Calculated properties

rock-salt InN(001) surface, 9.4 Å film by DFT-PBE => avg. NN distance r$_{NN}$ 2.327 Å, z$_{max}$ − z$_{min}$ of the slab's atomic positions 7.014 Å, shortest interatomic distance d$_{min}$ 2.325 Å
trigonal CGeSi$_{2}$(11$\bar{2}$0) surface (P3m1, #156), 3.5 Å film by DFT-PBE => avg. NN distance r$_{NN}$ 2.000 Å, z$_{max}$ − z$_{min}$ of the slab's atomic positions 2.911 Å, shortest interatomic distance d$_{min}$ 1.768 Å
orthorhombic Al$_{4}$MoRu(100) surface (Cmmm, #65), 6.8 Å film by DFT-PBE => avg. NN distance r$_{NN}$ 2.622 Å, z$_{max}$ − z$_{min}$ of the slab's atomic positions 4.677 Å, shortest interatomic distance d$_{min}$ 2.501 Å
orthorhombic HfO$_{4}$Zr(010) surface (Cmmm, #65), 13.8 Å film by DFT-PBE => avg. NN distance r$_{NN}$ 2.026 Å, z$_{max}$ − z$_{min}$ of the slab's atomic positions 13.23 Å, shortest interatomic distance d$_{min}$ 1.965 Å